| formula | symmetry | theory | remark | energy relative to the composition-weighted average of Li₄InVO₆ and Na₄InVO₆ in their Cm forms [meV atom⁻¹] |
|---|---|---|---|---|
| VInLi₂Na₂O₆ | Cm, monoclinic | PBE+U | doubtful: it includes the strain energy of another functional's geometry | 53.32 |